{"compound": "zincblende ZnS", "system": "-1% uniaxial strain along [001]", "method": "Stillinger-Weber (force field)", "energy relative to the unstrained cell [meV/atom]": 0.328, "uniaxial stress, positive in tension [GPa]": -0.533}
{"compound": "Li3Na3TePo2", "space_group": "Imm2, #44", "system": "+2.25% uniaxial strain along [001]", "method": "hybrid DFT (HSE06)", "calculated smallest direct gap [eV]": 2.458}
{"compound": "InBi3S6", "space_group": "R3m, #160", "system": "+3% biaxial strain in the (0001) plane", "method": "r2SCAN+D3(BJ)", "lattice constant a [Å]": 4.076, "lattice constant c [Å]": 53.86, "density [g/cm³]": 6.005, "mean distance to the nearest neighbour [Å]": 2.744, "shortest distance from Bi to its first shell of neighbours [Å]": 2.728, "longest distance from Bi to its first shell of neighbours [Å]": 2.990}
{"compound": "CoFe3Ca2Si4", "space_group": "C222, #21", "method": "DFT (PBEsol)", "energy of mixing from CaFe2Si2 and CaCo2Si2 in the I4/mmm structure [meV/atom]": -5.917, "Poisson's ratio (Hill average)": 0.256, "longitudinal speed of sound in a polycrystal [km/s]": 6.693, "transverse speed of sound in a polycrystal [km/s]": 3.831, "elastic Debye temperature [K]": 516.4}